Computed values

With r²SCAN+rVV10, we obtain for an O atom (bonded to 2 O) of intact adsorbed O3 on clean (100) facet of the cubic polymorph of TaN (distorted structure) (coverage 0.65 per nm²) (remark: the thin slab distorts; the surface is metastable, as it has a lower form; at best metastable, as a reacted form is lower) a length of the O–O bond of 1.45 angstrom and a vertical position with respect to the top non-H surface atom prior to adsorption of 2.2 angstrom.
With PBEsol at r²SCAN's lattice, we obtain for the oxygen-yttrium pair (O_i–Y_Al) in α-aluminium oxide (charge 0, C1 symmetry) a length of the defect's O-O bond of 1.421 angstrom.